Calculated properties

| crystal | case | functional | result |
|---|---|---|---|
| second transition state in the aqueous oxidation of the Ge-H bond of GeF3-H by peracetic acid | 3 further explicit waters, etchant at 1 mol/L, multistep oxidation; at this point: Ge-O forms | B3LYP-D4/C-PCM | Ge-H bond distance (bond to the leaving group) 1.522 Å; absolute value of the imaginary frequency 62 cm⁻¹; forming Ge–O bond distance 2.891 Å; angle between the forming bond and the leaving-group bond 71 ° |
| gas-phase silylation reaction GeH4 + Si2H6 → GeH3SiH3 + SiH4 | - | ωB97X-D3(BJ) | distance between the Ge and H atoms of the reacting bond in the first reactant 1.53 Å; Mayer bond index for the Ge-H bond that reacts in the first reactant 0.96; Ge partial charge in the first reactant (Hirshfeld scheme) 0.24 e; length of the reacting Si–Si bond in the second reactant 2.33 Å; Mayer bond index of the reacting Si–Si bond of the second reactant 0.95; Hirshfeld stockholder charge on the Si atom where the second reactant reacts 0.2 e |
| the transition state in the aqueous oxidation of the Ge-H bond of GeH(GeH3)2-H (a cluster model of germanium) by HO2⁻ | 3 further explicit waters, etchant at 1 mol/L, one-step oxidation; at this point: Ge-O forms, H-O forms, Ge-H breaks and O-O breaks | B3LYP-D4/C-PCM | Ge-H bond distance (bond to the leaving group) 1.661 Å; absolute value of the imaginary frequency 743 cm⁻¹; forming Ge–O bond distance 2.882 Å; angle between the forming bond and the leaving-group bond 10 ° |
| gaseous GeH2(PH3) | name: dihydrido(phosphine)germanium | ωB97X-D3(BJ) | center-to-ligand Ge-H separation 1.588 Å; distance between Ge and P 2.403 Å; bond angle ∠(H–Ge–H) 93 °; ∠H–Ge–P 84 ° |
| first transition state in the aqueous oxidation of the Ge-H bond of Ge(OH)3-H by H2O2 | 3 further explicit waters, etchant at 1 mol/L, multistep oxidation; at this point: Ge-O forms and 2 H transfers | B3LYP-D4/C-PCM | Ge-H bond distance (bond to the leaving group) 1.534 Å; absolute value of the imaginary frequency 607 cm⁻¹; forming Ge–O bond distance 2.072 Å; angle between the forming bond and the leaving-group bond 81 ° |
| intermediate in the aqueous oxidation of the Ge-H bond of Ge(SiH3)F2-H (a cluster model of SiGe) by H2O2 | 3 further explicit waters, etchant at 1 mol/L, multistep oxidation; at this point: adduct | B3LYP-D4/C-PCM | Ge-H bond distance (bond to the leaving group) 1.531 Å; d(Ge–O) of the new bond 1.908 Å; new bond–leaving group bond angle 112 ° |